| crystal | symmetry | system | method | result |
|---|---|---|---|---|
| FePd2Cu | P4/mmm, #123 | - | MACE-MPA-0 (machine-learned potential) | formation enthalpy -0.10 eV/atom |
| SiGeO4 | P2221, #17 | superlattice, 4/4 stacking | r2SCAN | average electron effective mass 0.79 m0 |